Compound  Method  Remark  Hirshfeld charge on the Pt in the product [e]
the gas-phase oxidative addition PtCl2(CO) + SiHCl3 → PtH(SiCl3)Cl2(CO)  ωB97X-D3(BJ)  a species has a lower, rearranged form  0.35